Simulation summary

According to r²SCAN, interstitial H near the interface of Al2O3 on Al0.25Ga0.75N(0001) (2.4 Å into the amorphous Al2O3 from interface 1, the Ga face, (0001), of Al0.25Ga0.75N against Al2O3, bonded to 1 O at charge +1, bonded to 3 Al at charge -1) (remark: one site in one model; its depth differs with its charge; the same calculation in HSE06 missed its lab check) has a (+1/-1) charge transition level above the VBM of Al$_{0.25}$Ga$_{0.75}$N of 2.43 eV.

At the HISS level, a Si dangling bond (backed by three N) near the interface of Si3N4 on the polar faces of Al0.25Ga0.75N (1.0 Å into the amorphous Si3N4 from interface 2, the N face, (000-1), of Al0.25Ga0.75N against Si3N4) (remark: one site in one model; the same calculation in HSE06 missed its lab check) shows a (+1/0) charge transition level above the VBM of Al$_{0.25}$Ga$_{0.75}$N of 3.58 eV and a (0/-1) charge transition level above the VBM of Al$_{0.25}$Ga$_{0.75}$N of 4.03 eV.

According to r²SCAN, a Ga dangling bond (backed by three N) with added H near the interface of SiO2 on the polar faces of Al0.25Ga0.75N (cation-polar (0001) Al$_{0.25}$Ga$_{0.75}$N/SiO$_{2}$ interface #1, site 0.5 Å into Al$_{0.25}$Ga$_{0.75}$N) (remark: one site in one model; a metastable level in HSE06; a lower structure may be missing; the passivant doesn't stay bonded at the defect; the defect moves or rebonds away from this site; a nearby site is lower; a lower state of another sort isn't counted; the same calculation in HSE06 missed its lab check) has a (+2/+1) charge transition level above the VBM of Al$_{0.25}$Ga$_{0.75}$N of 2.42 eV.